First-principles data

Compound & Symmetry & System & measured & Functional & Remark & Result \\
\hline
SnSiC2 & P-4m2 & - & - & r²SCAN+rVV10 & - & ΔE_f 0.27 eV atom⁻¹ \\
Rh3Si2 & P-3m1 & (0001)-plane biaxial strain: +2%, cell clamped out of plane & - & MACE-MPA-0 (machine-learned potential) & - & energy relative to the unstrained structure 16.02 meV per atom; average of the two in-plane principal stresses (tension taken as positive) 8.669 GPa \\
MgIr2O4 & Fd-3m & +2% biaxial strain parallel to (001) & - & mBJ & doubtful & hole effective mass (harmonic mean over directions) 5.284 mₑ \\
MnCoPd3Cu3 & P-4m2 & - & - & SevenNet-l3i5 (machine-learned potential) & - & atomic volume 13.5 Å3/atom \\
CuAu-ordered Ga2SbAs & P-4m2 & +0.8% biaxial strain parallel to (110) & - & DFT-PBE & - & out-of-plane strain normal to (110) -0.740 % \\
InGa3N4 & Pm & - & - & PBE+D3 & - & hole effective mass (harmonic mean over directions) 0.312 mₑ \\
Si3CGe2 & Imm2 & uniaxial strain ε = +1% along [010] & - & GFN1-xTB (tight binding) & - & atomic volume 18.3 Å3/atom \\
AlB3N4 & Imm2 & at 3 GPa & - & r²SCAN+D3(BJ) & - & effective mass of electrons 0.63 mₑ \\
Sc3GaO6 & R3 & - & - & DFT-PBE & - & atomic volume 11.5 Å3/atom \\
tungsten(IV) selenide (WSe2) & - & two-dimensional crystal, under an in-plane biaxial strain of +0.5% & - & DFT-r2SCAN & - & lowest optical-branch frequency at the BZ center (negative for an imaginary mode) 172.7 cm^-1 \\
carborundum (SiC) & Imm2 & -1.5% biaxial strain parallel to (001) & unstrained SiC (α, P63mc): band gap 3.03 eV & HSE06@PBE & - & theoretical band gap 0.89 eV \\
TaNbP2 & Pmm2 & uniaxial strain ε = +0.5% along [100] & - & PET-OMat-S (machine-learned potential) & - & atomic volume 16.1 Å3/atom \\
Sc2SeTe2 & - & two-dimensional crystal, uniaxial ΔL/L_0 = +2.4% along the in-plane direction orthogonal to a shortest lattice vector & - & DFT-PBE & - & theoretical minimum direct band gap 1.038 eV \\
SnSrHfTiO6 & Pmm2 & - & - & SevenNet-l3i5 (machine-learned potential) & without LO-TO splitting & highest Γ-point phonon frequency 738 cm^-1 \\
Ni6BSi2 & P-62m & (0001)-plane biaxial strain: +1%, cell clamped out of plane & - & DFT-PBEsol & - & N(E) within ~0.2 eV of E_F 0.474 states/eV per atom \\
In2GaAlN4 & Cm & uniaxial strain ε = +0.75% along [100] & - & DFT-PBEsol & - & effective mass of electrons 0.08 mₑ \\
In4AsN3 & P-43m & - & - & DFT-HSE06 & - & theoretical band gap 0.00 eV \\
zinc-blende InAs & F-43m & +0.75% uniaxial strain along [111] & - & DFT-PBEsol & - & energy relative to the unstrained structure 0.387 meV per atom; uniaxial stress σ (positive in tension) 0.627 GPa \\
NiPt2 & Fm-3m & - & - & DFT-r2SCAN & doubtful; without LO-TO splitting & highest Γ-point phonon frequency 266 cm^-1 \\
GaAl6PAs6 & Imm2 & - & - & GFN1-xTB (tight binding) & - & lowest optical-branch frequency at the BZ center (negative for an imaginary mode) 44.09 cm^-1 \\
PdNi2 & Immm & +1% biaxial strain parallel to (010) & - & SevenNet-l3i5 (machine-learned potential) & - & atomic volume 12.6 Å3/atom \\
RbLuS2 & R-3m & - & - & DFT-r2SCAN & - & hole effective mass (harmonic mean over directions) 0.541 mₑ \\
MgCoO2 & Pmn21 & - & - & DFT-r2SCAN & not the ground state & largest single-site spin moment (m_max) 2.451 μB \\
BaScSiH & P3m1 & on the lattice of BaAlSiH & - & PET-OMat-S (machine-learned potential) & - & lowest optical-branch frequency at the BZ center (negative for an imaginary mode) 130.9 cm^-1 \\